Calculated properties

(110) VAgAl2 surface [#123], t_film = 9.7 Å by PBEsol → γ_surf 1.62 J m⁻²
TiMo2 [P-3m1], (11-20) surface, 8.8 Å film by EAM (force field) → γ_surf 1.89 J m⁻²
Ca2Pt3PdAl4 [P-4m2], Ir substituting for Pt (4-fold site), 1 in 12 by r2SCAN+SOC (remark: doubtful: it includes the strain energy of another functional's geometry) → substitutional energy 0.52 eV
WMoSSe3 [P21/m] by PET-OMat-S+D3(BJ) (machine-learned potential) (remark: without LO-TO splitting) → highest-frequency Γ mode without LO–TO splitting 409 cm^-1
TiS2I2, sheet by LDA (remark: doubtful) → calculated maximum gap around the Fermi energy 0.885 eV
Ta3WMo8 [#1], V_{Ta}^0 (site 2 of 3), 24-atom supercell by r2SCAN+SOC → density of states N(E) averaged over approximately E_F ± 0.4 eV 0.624 states/eV per atom
Mn2Fe4MgZnN2 [I4/mmm] by HSE06 → largest atomic spin magnetic moment 3.635 μ_B
MgZn2Al2 [#139] by PBEsol → mean atomic volume 17.4 A^3/atom